First-principles data

orthorhombic LaMoO₃ in Pnma was studied in r2SCAN+U, where its shear modulus μ equals 69 GPa and its tensile modulus equals 183 GPa. Within G0W0 from HSE06 with spin-orbit coupling, rhombohedral SrGe₄ in R3̄m (start: HSE06) is found to have a class margin from G₀W₀ quasiparticle energies of 0.30 eV, an E_inv (G0W0, negative for inverted bands) of -0.30 eV and a lasting inversion energy E_inv at the G_0W_0 level of -0.30 eV.